DFT results

Ga1 N1, tantalum interstitial (Taᵢ), q = +3 by r²SCAN -> dNN(Ta–Ga) 2.43 Å, spring constant for stretching between tantalum and the closest gallium atom 15.7 eV/Å²